Zn substituting for Al near the a-Al2O3/a-InGa3Zn2O8 interface (4.8 Å deep in the a-Al2O3 layer measured from interface 2, bonded to 5 O) was studied in DFT (r2SCAN) (remark: one site in one model; the same calculation in HSE06 missed its lab check), where its transition level above valence band of amorphous InGa3Zn2O8 (0/-1) equals 0.53 eV.